Crystal; Case; Method; Remark; r(Zr–O) for the bond formed, product structure [angstrom]
amorphous SiO2 with 4.1 OH per 100 Å² of surface; reaction O-H* + ZrCl4 → O-ZrCl3* + HCl, 1.45 nm² surface unit cell; r²SCAN+rVV10; "one patch of a glass that a learned potential made; the slab has a lower form"; 1.98